Computed values

Compound & Space group & System & Method & Remark & Result \\
\hline
tungsten & Pm-3n, no. 223 & Si dissolved & RPBE on r2SCAN geometries & the same calculation in r2SCAN missed its lab check on differences between solutes & equilibrium vacancy-mechanism diffusion activation energy Q, measured from its lowest-energy site 5.73 eV \\
(101) surface of α-cristobalite SiO2 with 4.9 Q³ silanols/nm² & - & band of the bend of OH bonded to Zn (one mode per cell) at the reacting site before the step Zn-O-H* + HfCl4 → Zn-O-HfCl3* + HCl (earlier: ZnMe2 binds at O-H and loses Me as CH4, then H2O replaces the grafted group's Me with OH, releasing CH4), 1.6 nm² per periodic cell & r2SCAN+rVV10 & not checked against measurements & out-of-plane IR intensity per cell 19 km/mol \\
zinc-blende AlP & F-43m & interstitial Mg, charge +2 & hybrid DFT (HSE06) & - & isotropic on-site force constant of Mg 9.9 eV/Å² \\
non-crystalline Ga-Zn oxide of metal composition Ga:Zn = 1:2 & - & O atom (bonded to 1 Ga and 3 Zn at 1.91 to 2.09 Å), defect-free quenched configuration #3 & r2SCAN with semicore states & such values missed their lab check; a learned potential made the glass & ¹⁷O quadrupole coupling C_Q (eQV_zz/h) -3.87 MHz \\